{"formula": "gas-phase dissociation AlMe3(OH2)⁺ → AlMe3 + H2O⁺", "xc": "ωB97M-V//ωB97X-D3(BJ)", "remark": "not checked against measurements", "energy change on dissociation at 0 K [eV]": 5.08}
{"formula": "isolated neutral Cl–Nb diatomic system", "case": "lowest-energy electronic solution found, vs. two non-interacting atoms", "xc": "scalar-relativistic MP2", "remark": "not checked against measurements; less sure, as one determinant describes the pair poorly", "two-body interaction energy at 1.6 Å separation [eV]": 4.970, "two-body interaction energy at 1.8 Å separation [eV]": -1.101}
{"formula": "electron-induced ion-pair dissociation of gaseous W(CO)₄(N₂) into CO⁺ and W(CO)₃(N₂)⁻", "xc": "r2SCAN-D4//ωB97X-D3(BJ)", "remark": "not checked against measurements", "0 K thermochemical limit for the reaction [eV]": 13.89}
{"formula": "monoclinic hafnia", "sg": "P2₁/c", "case": "Co_{Hf}, charge -2, spin 3/2, about C1 symmetry, nucleus: O with 2 Hf at 1.98 to 2.00 Å and 1 Co at 2.16 Å, 2.16 Å from the atom with the most spin", "xc": "HSE06", "p contribution to the site's PAW-sphere spin magnetisation [electrons]": 0.031}
{"formula": "clean NiAl(110)", "case": "O atom (in CO; bonded to C) of reacted COS (split into CO (on Ni) and S (on Al and Ni)), adsorbed at a surface density of 1.08 × 10¹⁴ per cm²", "xc": "r2SCAN ΔSCF on r2SCAN+rVV10 geometries", "remark": "its lab check passed, but had no case like this; other products may be lower", "oxygen 1s electron binding energy below the Fermi level after calibration against a single experimental peak [eV]": 532.38}
{"formula": "clean Cu(111) surface", "case": "tetrakis(dimethylamido)hafnium adsorbed on a full inhibitor layer of butylamine (bound by BuNH2 → C4H10N* + ½ H2; 6.1 per nm²), less one molecule per cell,, 1.48 nm² supercell", "xc": "r2SCAN+rVV10", "shortest H···H distance between the molecule and an inhibitor [Å]": 2.18, "height of the precursor's Hf relative to the undisturbed layer's topmost non-H atom [Å]": 2.8, "net QTAIM (Bader) charge of the adsorbed species [e]": 0.01}
{"formula": "amorphous InGaZnO4", "case": "In atom (bonded to 6 O; 3.92 Å from the defect) at an O vacancy holding one H (charge +1; as H on metal; the missing O was bonded to 1 In, 1 Ga and 1 Zn; nearest metals Ga at 1.7 Å, Zn at 2.1 Å, In at 2.3 Å, Zn at 2.8 Å and Zn at 3.0 Å)", "xc": "r2SCAN", "remark": "not checked against measurements; a learned potential made the glass; without the cell's charged background, about 0.2 eV higher per unit of positive charge; with the core hole its sign may differ", "In 1s XPS binding energy shift (initial-state approximation) referenced to the mean of all In sites in the defect-free film [eV]": 0.32, "initial-state ΔBE(In 1s) vs. the same atom without the defect [eV]": -0.11}
{"formula": "gaseous AlMe2(NH3)⁻", "case": "singlet, anion of: amminedimethylaluminium", "xc": "ωB97X-D3(BJ)", "distance from the aluminum centre to a ligand carbon atom [Å]": 2.043, "R_Al–N [Å]": 2.155, "C-Al-C bond angle [degrees]": 101, "smallest carbon–aluminum–nitrogen angle [degrees]": 91, "largest C–Al–N bond angle [degrees]": 92}
{"formula": "ZnMe2 adsorbed on bare Mo(110)", "case": "undissociated, 0.89 molecules/nm²", "xc": "vdW-DF2", "remark": "at best metastable, as a reacted form is lower in r2SCAN+rVV10", "shortest Zn_ads–Mo_surf bond distance [Å]": 2.73}
{"formula": "ZrO2", "sg": "Pca21", "case": "interstitial W", "xc": "DD-RSH-CAM", "remark": "this charge state isn't settled", "nearest-neighbour W–O distance, charge state +6 [Å]": 1.85, "nearest-neighbour W–O distance, charge state +5 [Å]": 1.85, "nearest-neighbour W–O distance, charge state +4 [Å]": 1.93, "nearest-neighbour W–O distance, charge state +3 [Å]": 2.02, "nearest-neighbour W–O distance, charge state +2 [Å]": 2.04, "nearest-neighbour W–O distance, charge state +1 [Å]": 2.06}
{"formula": "isolated neutral Na–Sr diatomic system", "case": "spin treatment: unrestricted, state: lowest found", "xc": "scalar-relativistic CCSD(T)", "remark": "unlike r2SCAN's", "number of spin-up minus spin-down electrons with the atoms 0.8 Å apart": 1}
{"formula": "gas-phase dissociative ionization e⁻ + SbH2Me → SbH2⁺ + CH3 + 2 e⁻", "xc": "r2SCAN-D4//ωB97X-D3(BJ)", "remark": "not checked against measurements", "0 K thermochemical limit for the reaction [eV]": 11.05}